DFT results

DFT-r2SCAN gives CsZnPdF6 in Imma a hole effective mass along [010] of 0.94 m0, a m*h,∥c of 11 m0 and an a-axis hole effective mass of 23 m0. DFT-r2SCAN gives Zr2Fe2Zn in Immm a Curie-Weiss temperature θCW of 393 K. DFT-r2SCAN predicts that La2Ni2Pd5In in P4/mbm has a Vzz at the La nucleus of 2.31 ×10²¹ V/m², a La quadrupolar asymmetry parameter ηQ of 0.96, a La NQCC (absolute value) of 11.5 MHz, a highest nuclear quadrupole resonance frequency of lanthanum of 2.22 MHz, a Vzz at the Ni nucleus of -6.24 ×10²¹ V/m² and a Ni quadrupolar asymmetry parameter ηQ of 0.70. r2SCAN+U+rVV10 gives LiFeI4 in P-42c an effective mass of holes in the a–b plane of 2.9 m0 and a m*h,∥c of 1.9 m0. r2SCAN+rVV10 gives BiICl4 in C2/c a formation enthalpy of -0.85 eV/atom. r2SCAN+U gives LiTl2V3F12 in R-3m an electron occupation of the 6s subshell per thallium atom of 1.9, an occupied Tl 6s band center relative to the valence band maximum of -4.46 eV, an electron occupation of the 6p subshell per thallium atom of 0.3, an occupied Tl 6p band center relative to the valence band maximum of -5.12 eV, an electron occupation of the 3d subshell per vanadium atom of 2.9 and an occupied V 3d band center relative to the valence band maximum of -2.75 eV. DFT-r2SCAN gives Mg2Au2Sb in P4/mbm an imaginary part of the interband dielectric function at 3 eV of 9.4 and an imaginary part of the interband dielectric function at 5 eV of 4.5. r2SCAN+rVV10 shifted to the HSE06 gap predicts that WMo2Te4Se2 in P3m1 has a calculated offset of the absorption onset above the band gap of 0.88 eV, a direct optical absorption onset E_onset at 10 μm⁻¹ of 1.67 eV, a linear absorption coefficient (direct transitions, 589 nm) of 37 per μm and a photovoltaic efficiency limit of a 0.5 μm film from direct optical transitions of 6.7 %.